Simulation summary

With rev-vdW-DF2, we obtain for a neutral missing iridium atom in Ta2IrAl3 in P63/mmc, No. 194 (36-atom supercell, elemental reference states) (remark: doubtful: it includes the strain energy of another functional's geometry) a ΔE_f of 3.1 eV. With PBEsol, we obtain for a neutral missing silicon atom (site 5 of 6) in SnSi6 in C2/m, No. 12 (42-atom cell, Si-rich growth conditions) (remark: doubtful) a ΔE_f of 3.1 eV. With r2SCAN+SOC, we obtain for a neutral native strontium interstitial in SrY2Ag2Al7 in C2/m, No. 12 (36-atom supercell, elemental reference states) (remark: doubtful: it includes the strain energy of another functional's geometry) a ΔE_f of 4.4 eV. With PBEsol, we obtain for a neutral missing fluorine atom (4-fold site) in Rb2KMnF6 in I4/m, No. 87 (30-atom supercell, elemental reference states) a ΔE_f of 4.1 eV. Calculations on a neutral missing gallium atom (site 3 of 4) in ordered Ga0.7Al0.3 in P-1, No. 2 (30-atom cell, Ga-rich growth conditions) with HSE06 (remark: doubtful: it includes the strain energy of another functional's geometry) yield a ΔE_f of 0.2 eV. Calculations on the neutral hydrogen interstitial in In5Al2PAs6 in Imm2, No. 44 (28-atom supercell, elemental reference states) with PET-OMat-S (machine-learned potential) yield a ΔE_f of 1.1 eV. Calculations on a neutral missing sulfur atom (next to 3 W) in WMo3S4Te4 in P-6m2, No. 187 (48-atom supercell, elemental reference states) with r2SCAN+rVV10 yield a ΔE_f of 4.2 eV. Calculations on a neutral Cu vacancy (4-fold site) in Cu4GaP10 in R3m (30-atom cell, from the pure elements) with MS-PBEl (remark: doubtful: it includes the strain energy of another functional's geometry) yield a ΔE_f of 1.9 eV. With LDA, we obtain for neutral aluminum on the yttrium site in YPd2Al in P63/mmc, No. 194 (32-atom supercell, elemental reference states) (remark: doubtful: it includes the strain energy of another functional's geometry) a ΔE_f of 1.8 eV. Calculations on a neutral Te vacancy in Zn3S2Te in Imm2 (30-atom cell, from the pure elements) with LDA (remark: doubtful: it includes the strain energy of another functional's geometry) yield a ΔE_f of 3.0 eV. With r2SCAN+D3(BJ)-ATM, we obtain for neutral zinc on the tellurium site (site 6 of 7) in HgZn6Te7 in P1, No. 1 (28-atom supercell, elemental reference states) a ΔE_f of 3.8 eV. With r2SCAN, we obtain for a neutral missing cesium atom in Cs2PdI2Br4 in I4/mmm, No. 139 (36-atom supercell, elemental reference states) a ΔE_f of 4.8 eV. Calculations on a neutral missing mercury atom (next to 1 As and 1 Cl) in Hg2AsCl2 in C2/m, No. 12 (40-atom supercell, elemental reference states) with r2SCAN yield a ΔE_f of 3.4 eV. Calculations on a neutral S vacancy (next to 1 Cu, 2 Sc and 1 Sn) in ScCuSnS3 in Cmc21 (36-atom cell, from the pure elements) with PBEsol yield a ΔE_f of 2.9 eV. Calculations on a neutral Ag vacancy (next to 11 Ag and 1 Sc) in ScAg8 in I4/mmm (27-atom cell, Ag-rich) with MACE-MPA-0 (machine-learned potential) yield a ΔE_f of 0.8 eV. With r2SCAN, we obtain for a neutral missing gallium atom (next to 6 Ru and 3 Sc) in ScRuGa in P-62m, No. 189 (27-atom supercell, elemental reference states) a ΔE_f of 3.1 eV. With HSE06, we obtain for neutral palladium on the bismuth site in Bi2Pd in Pa-3, No. 205 (24-atom cell, Bi-rich growth conditions) (remark: doubtful: it includes the strain energy of another functional's geometry) a ΔE_f of 1.6 eV. Calculations on a neutral Ag vacancy in Sc2PdAg in Fm-3m (32-atom cell, from the pure elements) with HSE06 (remark: doubtful: it includes the strain energy of another functional's geometry) yield a ΔE_f of 1.0 eV. Calculations on a neutral native magnesium interstitial in MgCd5S2Te4 in Cm, No. 8 (24-atom supercell, elemental reference states) with rev-vdW-DF2 (remark: doubtful: it includes the strain energy of another functional's geometry) yield a ΔE_f of 0.8 eV. With MACE-MPA-0 (machine-learned potential), we obtain for a neutral missing antimony atom (site 4 of 4) in In2Al5Sb7 in I-4m2, No. 119 (28-atom supercell, elemental reference states) a ΔE_f of 2.7 eV. With PET-MAD-S 1.6 (machine-learned potential), we obtain for neutral phosphorus on the cadmium site in LaAgCdP2 in P3m1, No. 156 (30-atom supercell, elemental reference states) a ΔE_f of 2.6 eV. With r2SCAN, we obtain for a neutral Mn vacancy in NaMnCl3 in R-3 (30-atom cell, from the pure elements) a ΔE_f of 4.5 eV. With PET-OMAD-S (machine-learned potential), we obtain for neutral indium on the platinum site (site 3 of 4) in Pt9ZnIn2 in P4/mmm, No. 123 (24-atom supercell, elemental reference states) a ΔE_f of 0.1 eV. Calculations on a neutral Co-on-Si antisite in Sc2CoSi2 in P4/mbm (30-atom cell, from the pure elements) with r2SCAN yield a ΔE_f of 2.1 eV.